## bcc Fe in Im-3m, substitutional silver, on 1 of 32 sublattice sites
DFT-PBEsol results
average DOS within approximately ±0.4 eV of the Fermi level: 0.989 states/eV per atom
degree of spin polarisation around EF: 23.36 %
highest spin magnetic moment among all atomic sites: 2.171 Bohr magnetons

## Zr2Ti3Si4 in P21/c
r2SCAN+SOC results
average DOS within approximately ±0.4 eV of the Fermi level: 0.583 states/eV per atom

## HfTa4C5 in I4/m, F substituting for C (next to 2 Hf and 4 Ta), 1 in 15
DFT-PBEsol results
average DOS within approximately ±0.4 eV of the Fermi level: 0.326 states/eV per atom

## HfCoPtIn in R3m, neutral cobalt vacancy defect, supercell of 32 atoms
DFT-r2SCAN results
average DOS within approximately ±0.4 eV of the Fermi level: 0.275 states/eV per atom
degree of spin polarisation around EF: 14.64 %
net spin magnetic moment per cell: 1.149 Bohr magnetons
highest spin magnetic moment among all atomic sites: 1.701 Bohr magnetons

## CaIrO3 in Cmcm
DFT (LDA) results
average DOS within approximately ±0.4 eV of the Fermi level: 0.535 states/eV per atom
degree of spin polarisation around EF: -5.92 %
highest spin magnetic moment among all atomic sites: 0.195 Bohr magnetons

## Nb2Mo2C3 in C2/m
DFT-r2SCAN results
remark: doubtful: the cell may not be fully relaxed
average DOS within approximately ±0.4 eV of the Fermi level: 0.407 states/eV per atom

## Ba4Ir3RhSb4F4 in I-42m
DFT (LDA) results
average DOS within approximately ±0.4 eV of the Fermi level: 0.502 states/eV per atom

## DyCu4In in F-43m, cadmium on the indium site, on 1 of 4 sublattice sites
HSEsol results
average DOS within approximately ±0.4 eV of the Fermi level: 0.242 states/eV per atom
degree of spin polarisation around EF: -5.78 %
net spin magnetic moment per cell: 20.26 Bohr magnetons
highest spin magnetic moment among all atomic sites: 5.041 Bohr magnetons

## CaNiRuGe2 in I-4m2
HSE12s results
average DOS within approximately ±0.4 eV of the Fermi level: 0.260 states/eV per atom

## LaZrGe in P4/nmm
SCAN+rVV10 results
average DOS within approximately ±0.4 eV of the Fermi level: 1.146 states/eV per atom

## Ca3Pd2Au7 in C2/m, Zr substituting for Ca (20-fold site), 1 in 9
DFT-HSE06 results
average DOS within approximately ±0.4 eV of the Fermi level: 0.363 states/eV per atom

## MnRh2In in P4/mmm, neutral Mn-on-In antisite, under -1% of biaxial strain in the (001) plane, 32-atom cell
SOGGA11 results
average DOS within approximately ±0.4 eV of the Fermi level: 0.681 states/eV per atom
degree of spin polarisation around EF: 63.90 %
net spin magnetic moment per cell: 37.46 Bohr magnetons
highest spin magnetic moment among all atomic sites: 3.681 Bohr magnetons